Ag2In2STe3 [C2] by DFT-HSE06 -> computed Eg (direct) 1.060 eV
Ca2Ga6SiGe [#38] by DFT-HSE06 (remark: doubtful: it includes the strain energy of another functional's geometry) -> ΔEf -0.29 eV/atom
TaTi2S4Se2 [#156] by r²SCAN+D3(BJ) (remark: doubtful: it includes the strain energy of another functional's geometry) -> ΔEf -1.25 eV/atom
C10H6O6 [#15], at 6 GPa by rVV10 -> effective mass of electrons 2.04 m_0
AlCo5Ni4 [#156] by SevenNet-0 (machine-learned potential) -> mean atomic volume 11.3 Å3/atom
La2Cu4GeSb3 [P-4m2] by DFT (LDA) (remark: doubtful: it includes the strain energy of another functional's geometry) -> ΔEf -0.53 eV/atom
spinel ZnGa2O4 by TASK -> effective mass of electrons 0.30 m_0
Pb6S2SeTe3 [#12], +1.5% biaxial strain in the (001) plane by LAK -> onset of the high-absorption region (α ≥ 10/μm) 1.873 eV, optical reflectivity at a wavelength of 589 nm 51.77 %, optical extinction coefficient at a wavelength of 589 nm 1.234, optical constant n at 193 nm 0.766, optical extinction coefficient at a wavelength of 193 nm 1.056
SrCd2As2 [#164], +1.6% uniaxial strain along [0001] by DFT (LDA) -> E_strain 1.558 meV/atom, stress along the uniaxial loading direction (positive for tension) 1.276 GPa
Pb5Bi2O2 [#123], on the lattice of Ba5Bi2O2 by DFT-HSE06 -> computed band-gap energy 0.00 eV
Fe3Co [#71] by MEAM (force field) (remark: without LO-TO splitting) -> top zone-centre optical mode 306 cm-1
Ti5MoCo4 [P4/mmm], +2.25% biaxial strain in the (001) plane by OFR2 -> near-Fermi-level density of states (DOS, window half-width ≈ 0.2 eV) 1.024 states/eV per atom